According to HSE06, W2BaO6(11-1) (C2/m, #12) (outermost layer 2 O, subsurface W, from the bulk band edges) has an electron affinity of 3.22 eV.

At the r2SCAN level, Na2MnN4H8(100) (P21/c, #14) (outermost layer 2 H, subsurface half a plane of H, half a plane of N, N, half a plane of H and NaMn, from the bulk band edges) shows an electron affinity of 2.04 eV.

According to HSE06, CaNbP2O8(11-1) (C2/m, #12) (outermost layer half a plane of CaO2, subsurface O, from the bulk band edges) has an electron affinity of 3.98 eV.

At the r2SCAN level, orthorhombic Sr2SiO4(001) (outermost layer Sr, subsurface 2 O, from the bulk band edges) shows an electron affinity of -0.84 eV.

According to r2SCAN, Sr4LiB3N6(211) (Im-3m, #229) (outermost layer half a plane of N, subsurface half a plane of Sr2B2, N, half a plane of N and LiSr2B, from the bulk band edges) has an electron affinity of 1.43 eV.

According to r2SCAN, InS(010) (Pnnm, #58) (outermost layer S, subsurface In, from the bulk band edges) has an electron affinity of 5.01 eV.

At the HSE06 level, the (11-1) surface of Ba3Se4I2 (C2/c) (ending in I over Ba, from the bulk band edges) shows an electron affinity of 2.73 eV.

At the r2SCAN level, Y2Si9B36C(20-1) (Cm, #8) (outermost layer half a plane of Y, subsurface Si, from the bulk band edges) shows an electron affinity of 3.43 eV.